DFT results

crystal, space group, system, functional, change in volume [%]
Y2InGaS6, P-6m2, at 6 GPa, r2SCAN, -6.462
GeBi₂S₂Te₂, R3m, at 0.5 GPa, rVV10, -1.299